L12 Pt3Ag (Pm-3m), +0.5% uniaxial strain along [110]; DFT (PBEsol) (remark: doubtful); density of states within about 0.2 eV of the Fermi level 0.917 states/eV per atom
tetragonal Ca$_2$Au$_5$Al$_2$ (P4/mmm), under biaxial strain of -1% in the (100) plane; MS2 (remark: doubtful); density of states within about 0.2 eV of the Fermi level 0.418 states/eV per atom
TaPt3S3Se5 (P3m1); r2SCAN+D3(BJ); lowest optical phonon at the zone centre (negative if imaginary) 17.85 cm⁻¹
tetragonal ZrPd$_5$Zn (P4/mmm); DFT (PBEsol); calculated band gap 0.0 eV
orthorhombic CaCePd₂As₂ (No. 51), uniaxial [001] strain of -0.8%; PET-OMat-S (machine-learned potential); volume 21 Å³/atom
RhInCu2 (Pmm2); PET-OMAD-S (machine-learned potential); bulk modulus 142 GPa
γ-CsPbI3 (Pnma), +1.5% biaxial strain in the (001) plane; M06-SX; calculated band gap 3.4 eV
orthorhombic MgSn$_2$P$_2$ (Cmc2$_1$); DFT (PBEsol); volume 24 Å³/atom
hexagonal Sn$_6$PdSe$_2$ (P$\bar{6}$2m); SCAN; density of states within about 0.2 eV of the Fermi level 0.388 states/eV per atom
trigonal Zn$_5$HgS$_4$Se$_2$ (P3m1); Stillinger-Weber (force field); volume 22 Å³/atom
orthorhombic Sr$_3$SnTe$_4$ (Pmm2); PET-OMat-S (machine-learned potential); formation energy -1.4 eV/atom
CoPtNi4 (C2/m); OFR2; magnetic moment 0.8 μB/atom